Calculated properties

| Formula | Space group | Case | Theory | Remark | Result |
|---|---|---|---|---|---|
| RbMgAlF6 | Imma | - | r2SCAN+rVV10 | - | bulk modulus B0 66 GPa |
| orthorhombic Cd₂HgS₃ | Cmc2₁ | - | r²SCAN | - | bulk modulus B0 60 GPa |
| Sc4GeTe3 | Cmmm | - | r²SCAN | - | spectral width of the hyperbolic region 0.00 eV; C* 6; L* value 66; colour coordinate a* 3; yellowness (b*) 5; smallest principal value of ħω_p 3.04 eV |
| monoclinic Mn₂O₉P₂Sr | C2 | - | r2SCAN+U | - | elastic shear modulus 32 GPa; Young's modulus of elasticity 84 GPa |
| orthorhombic Al₂AuY | Cmcm | - | r²SCAN | - | elastic shear modulus 64 GPa; Young's modulus of elasticity 159 GPa |
| cubic CuRh₂Te₄ | Fd3̄m | - | r²SCAN | - | calculated band gap 0.00 eV |
| orthorhombic As₃Ni₅Sr | Cmcm | (010) face, no spin | r²SCAN | - | surface energy γ 1.23 J/m^2 |
| CaO2 | I4/mmm | - | r²SCAN | - | electronic contribution to the dielectric constant from r2SCAN 3.23 |
| hexagonal NTi₂Zr | P6₃/mmc | (202̄1) face | r²SCAN | - | surface energy γ 1.97 J/m^2 |
| hexagonal InTe | P6₃/mmc | (0001) face | r2SCAN+rVV10 | - | IP 5.33 eV |
| tetragonal AgCu₂SbSe₄ | I4̄2m | - | r²SCAN | - | elastic shear modulus 19 GPa; Young's modulus of elasticity 51 GPa |
| hexagonal AuPrSn | P6₃mc | - | r²SCAN | 4f moments left out | net magnetization 0.00 μ_B/atom |